First-principles data

formula; case; functional; remark; equilibrium charge state at any Fermi energy within the band gap of bixbyite-phase In2O3 [e]
O vacancy in the near-interface region of amorphous Al2O3 on (001)-oriented bixbyite In2O3; 0.0 Å from interface 2 in a-Al2O3, coordinated by 2 Al and 2 In; r2SCAN; "one site in one model; shallow levels aren't counted; includes a wider rearrangement of the stack; a lower structure may be missing"; 2